{"formula": "low quartz (silica)", "case": "oxygen divacancy, charge -1, spin 1/2, about C2 symmetry, nucleus: Si with 3 O at 1.66 to 1.68 Å and 1 Si at 2.53 Å, 2.53 Å from the atom with the most spin, mean of 2 alike", "xc": "DD-PBE0 on HSE06 geometries", "remark": "the isotropic part lacks core polarization", "²⁹Si a_iso [MHz]": -551, "silicon-29 dipolar hyperfine coupling constant (A∥ − A_iso)/2 [MHz]": -20.4}